First-principles data

Task: estimate the HSE06 result for AlPO4 in P21.
Answer: enthalpy of formation -2.78 eV atom⁻¹
As measured, AlPO4 (phase not stated) has a formation enthalpy of -2.994 eV/atom (298 K).

Task: estimate the r2SCAN result for ordered Mg0.75Zn0.25S in P3m1.
Answer: average volume per atom 21.9 Å³/atom

Task: estimate the r²SCANh result for GaTi7O16 in Immm.
Answer: density 4.44 g/cm³ and decomposition energy (negative if stable) 81 meV atom⁻¹

Q: What does r2SCAN give for SrPdIn4 in Cmcm?
A: The shear modulus is 28 GPa and the elastic modulus is 73 GPa.

Q: What does r2SCAN give for quadruple perovskite SrCu3Fe4O12 in Im-3?
A: The elongation ratio of the Wulff shape is 1, the flatness of the crystal's equilibrium form is 1, the Wulff-averaged surface energy is 0.997 J/m² and the nanoparticle formation energy (size 5 nm) is -1.365 eV atom⁻¹.

Task: estimate the r2SCAN result for WAl in P4/nmm.
Answer: shear modulus 124 GPa and elastic modulus 309 GPa

Q: What does r2SCAN give for Zr3Cu4Ga4 in Immm?
A: The bulk modulus is 135 GPa.

Q: What does HSE06 give for Dy2MoO6 in C2/c (remark: 4f levels left out)?
A: The calculated energy band gap is 3.58 eV.